Calculated properties

Q: What does PET-MAD (a learned potential) give for K hopping along O-Si⁴⁺-O at a Si(111)/SiO2 interface, model A (around 7: Si-O-Si 131° and 127°) at -2.4% strain?
A: The formation energy referenced to the atom in crystalline Si is -6.57 eV and the E_final − E_initial for the jump is 4.37 eV.

Task: estimate the DFT (r2SCAN) result for a Σ13(510) grain boundary in Cu.
Answer: grain boundary energy 0.954 J/m^2, excess volume 0.253 Å and specific grain boundary resistance 0.1091 fΩ m²

Task: estimate the PET-MAD (a learned potential) result for S hopping along Si⁴⁺-NH(for O)-Si⁴⁺ in amorphous SiO2, model A (across 31: Si-O-Si 142°).
Answer: formation energy referenced to the atom in crystalline Si 1.05 eV and E_final − E_initial for the jump -0.0943 eV

Task: estimate the r²SCAN (VASP, relaxed, spin orbit: False) result for a substitutional indium impurity at the amorphous-Ti0.50Si0.50-on-Si contact (sample 3, atomic plane 1, Si site 1, first shell of 4 Ti and 3 Si).
Answer: impurity segregation energy from the bulk -1.02 eV, electron barrier height shift 0.130 eV and volume expansion caused by the dopant 9.11 Å3

Task: estimate the r²SCAN (CP2K, relaxed) result for an amorphous SiO2 network with one oxygen atom missing and iodine diffusing along Si³⁺-Si³⁺-O (entry #3, Si-Si = 2.32 Å, Si-O-Si = 119°).
Answer: formation energy referenced to the atom in crystalline Si -1.86 eV and Em 2.96 eV

Task: estimate the DFT (r2SCAN) result for Ga for Si in the film (site 7, with 4 Ti, 2 Ge and 2 Si as neighbours) at a contact of amorphous Ti0.33(Si,Ge)0.67 on Si0.5Ge0.5, sample 4.
Answer: volume expansion caused by the dopant 2.05 Å3, energy change remaining after removal of the dopant 0.00089 eV and absolute residual ΔV after dopant removal 0.0045 Å3

Task: estimate the PET-MAD (a learned potential) result for oxygen on a monolayer of Ti on Ru(0001) at +4% strain.
Answer: O adsorption energy at 1/4 ML coverage -6.83 eV, differential O adsorption energy from 1/4 to 1/2 ML -6.70 eV, adsorption energy E_ads of the O added between 1/2 and 1 ML -6.12 eV and perpendicular O vibrational frequency at 1/4 ML 508 1/cm

Q: What does PET-MAD (a learned potential) give for P migration along Si³⁺-O-Si⁴⁺ at the Si(110)/SiO2 interface under +5.0% strain (model A, across site 19, Si-O-Si angle 143°)?
A: The E_final − E_initial for the jump is 0.079 eV and the Em is 1.21 eV.

Q: What does a tunnelling model on r²SCAN (VASP, relaxed) give for a substitutional boron impurity at the amorphous-Ti0.50Si0.50-on-Si contact (sample 9, atomic plane 2, Si site 1, first shell of 2 Ti and 4 Si)?
A: The common logarithm of the specific contact resistance ρc in Ω·cm² is -8.64.

Q: What does OrbMol (a learned potential, on PBE0 structures) give for F3Si-CH2CHF2 (CH2CHF elimination)?
A: The Ea is 1.399 eV and the net energy change on reaction is -0.428 eV.

Q: What does r²SCAN (VASP, relaxed) give for silicon contacted by amorphous Co0.50Si0.50 (sample 2) with Ga in place of Si at site 3 of plane 3 (4 neighboring Si atoms)?
A: The impurity segregation energy from the bulk is -0.212 eV, the electron barrier height shift is 0.336 eV and the volume expansion caused by the dopant is 0.159 Å3.

Q: What does HSE06 (our DFT code, free layers: 2, k points: 12, layers: 4) give for the O/Al(111) adsorption system (remark: may be unconverged)?
A: The work function change at 1/4 ML is -0.10 eV.